HSE06 predicts that Be substituting for Zr in monoclinic zirconium dioxide in #14 (remark: this charge state isn't settled) has a shortest Be–O bond length, q = +2 of 1.66 Å, an off-centre displacement of the Be atom at charge +2 of 0.86 Å, a shortest Be–O bond length, q = +1 of 1.61 Å, an off-centre displacement of the Be atom at charge +1 of 1.00 Å, a shortest Be–O bond length, q = -2 of 1.54 Å and an off-centre displacement of the Be atom at charge -2 of 1.07 Å.
r2SCAN gives cubic germanium in #227 (uniaxial strain ⊥ (100), zero transverse strain) a spacing of the Ge-Ge neighbours stretched most by the load at 15% strain in tension of 2.589 Å, a spacing of the Ge-Ge neighbours stretched most by the load at 18% strain in tension of 2.616 Å, a spacing of the Ge-Ge neighbours stretched most by the load at 21% strain in tension of 2.643 Å, a spacing of the Ge-Ge neighbours stretched most by the load at 24% strain in tension of 2.671 Å, a spacing of the Ge-Ge neighbours stretched most by the load at 27% strain in tension of 2.700 Å and a spacing of the Ge-Ge neighbours stretched most by the load at 30% strain in tension of 2.728 Å.
PBEsol predicts that a single Ru adatom on the Cu(111) surface alloy with 25 at.% Sn in the outermost layer (remark: not checked against measurements; functionals disagree on its spin; the added element's arrangement is assumed) has an Ed (hopping, easiest direction) of 0.552 eV and an exchange diffusion barrier with a surface atom of 1.056 eV.
HSE06 on r2SCAN+rVV10 geometries gives antipolar orthorhombic (Pbca) HfO2 with Ti on 6.25% of the cation sites (clamped to the polar phase's (111) plane at +2% biaxial strain, in its own lowest orientation, one quasi-random Hf30Ti2O64 cell) (remark: not checked against measurements) a calculated energy band gap (counting any defect levels) of 4.53 eV.
DD-RSH-CAM gives a Cr interstitial defect in tetragonal germania (remark: a lower state may be missing; this method missed its lab check on levels) a ZPL for capture of a valence-band hole (initial charge state +2) of 4.53 eV, a relaxation energy E_rel (hole capture, initial charge +2) of 2.26 eV, a mean phonon energy ħω for hole capture at q = +2 of 60 meV, a S (Huang–Rhys, lower bound) for h⁺ capture at q = +2 of 37.6, a classical NMP hole-capture barrier (initial charge state +2) of 0.57 eV and an emission peak energy for radiative hole capture in charge state +2 of 2.27 eV.
HSE06 on r2SCAN geometries predicts that an O atom (bonded to 1 Ga and 2 Zn; 2.88 Å from the defect) at interstitial H (charge -1; as a hydroxyl; nearest metals Zn at 2.5 Å, Zn at 2.6 Å, In at 2.7 Å, Ga at 3.0 Å and Zn at 3.0 Å) in amorphous In-Ga-Zn-O (In:Ga:Zn = 1:3:6) (remark: such values missed their lab check; a learned potential made the glass; it may ionize in a larger cell; metals trap two of the electrons, and in HSE06 such forms are almost never as stable as charge +1; includes a lasting rearrangement of the glass) has a C_Q(¹⁷O) of 4.10 MHz.
LDA on r2SCAN+rVV10 geometries gives tetragonal PbTiO3 with a lead vacancy at a 180° domain wall on the (100) plane (a and b fixed to the SrTiO3 lattice, q = -2, defect site (0, 0, 0) in the paraelectric reference cell, 65 Å² of wall per defect, wall kept planar as it moves) (remark: not checked against measurements; may not be converged with the cell's length) a domain-wall motion barrier without the defect, for the same wall area of 0.360 eV.
LC-ωPBE-D3(BJ)/SMD//B3LYP-D4 with no outer waters gives the reaction [Hf(OH)2(H2O)6]²⁺ + C5H8O2 ⇌ [Hf(C5H7O2)(OH)(H2O)4]²⁺ + 3 H2O in aqueous solution (ligand, in any protonation state: acetylacetonate) (remark: not checked against measurements, and ωB97M-V/SMD's mean absolute error on binding constants is 8.1 log units) a log K value for the reaction at 25 °C of 9.0.
LAK on r2SCAN geometries predicts that an O atom (bonded to 2 In and 2 Zn at 1.94 to 2.22 Å) in amorphous In-Ga-Zn-O (In:Ga:Zn = 2:1:2) (quenched sample no. 2, free of defects) (remark: such values missed their lab check; a learned potential made the glass) has a C_Q(¹⁷O) of -3.43 MHz.
r2SCAN on r2SCAN+rVV10 geometries gives an interstitial O at the 180° domain wall on (010) in polar orthorhombic (Pca21) Hf0.5Zr0.5O2 (Pbca-like wall with tetragonal mode reversed and polar layers in registry, layered cation order along c, q = -2, defect at (0, 0, 0.5) in the nonpolar parent cell, one defect per 53 Å² of wall) (remark: not checked against measurements; the defect partly reverses its neighbours; the defect changes its form as the wall passes; a layer can be half reversed, so the wall's places are only nominal; the extra O can hold its layer partly reversed; uncorrected for its images' field, which can attract the wall) a defect–domain-wall binding energy (positive = attractive) of 0.022 eV.
LAK + defect scattering theory predicts that an Al vacancy defect in monoclinic Al8Mo3 in #12 (Al(4i), nearest neighbor Al at 2.65 Å, β = 101°) (remark: not checked against measurements; only the initial slope, as a whole at.% may add far less; may not be converged with the cell's size) has a Δρ0,avg/c in the dilute limit of 3460 μΩ cm per at.%.
r2SCAN predicts that an O vacancy near the interface of amorphous La2O3 on amorphous SiO2 (0.5 Å into the amorphous La2O3 from interface 1, total charge +1, reaction: H in the O vacancy → the vacancy + H on a nearby anion) (remark: one path at one site in one model; not checked against measurements) has a forward energy barrier of 1.25 eV, an activation energy of the reverse reaction of 0.66 eV and a total-energy change from initial to final state of 0.59 eV.
r2SCAN+rVV10 gives monoclinic (P21/c) HfO2 with Al on 6.25% of the cation sites and Nb on 6.25% of the cation sites (clamped to the polar phase's (001) plane at +2% biaxial strain, in its own lowest orientation, one quasi-random Hf28Al2Nb2O64 cell) an effective CN of O of 3.3 and a mean interatomic distance from O to its bonded neighbors of 2.103 Å.
optB88-vdW//rev-vdW-DF2 predicts that PH* on Al/Ir-terminated IrAl(110) (remark: the same calculation in rev-vdW-DF2 missed its lab check) has a formation energy (reference species: PH3(g), H2(g)) of -1.36 eV.
LDA predicts that polar orthorhombic (Pca21) ZrO2 with La on 6.25% of the cation sites and Ta on 6.25% of the cation sites (fully relaxed Zr28La2Ta2O64 supercell, one special quasi-random structure) has an εr^S (static, mean) of 26.3, a κ along the long axis a (static, fixed strain) of 22.5, a constant-strain static dielectric constant, b-axis component of 28.7 and a static dielectric constant along the polar c axis at fixed strain of 27.6.
detailed balance with unit sticking on optB88-vdW//rev-vdW-DF2 predicts that Si-terminated PtSi(011) slab (axes b < a < c) carrying adsorbed CH3Cl (remark: the same calculation in rev-vdW-DF2 missed its lab check on binding energies) has a common logarithm of the desorption rate coefficient k_des in s⁻¹ at 200 °C of 11.3, a common logarithm of the desorption rate coefficient k_des in s⁻¹ at 300 °C of 11.8 and a common logarithm of the desorption rate coefficient k_des in s⁻¹ at 400 °C of 12.1.